1. orthorhombic Bi2Sr2O4BrCl in Amm2: PBE average distance d_avg from Cl to the 20 nearest atoms 3.768 Å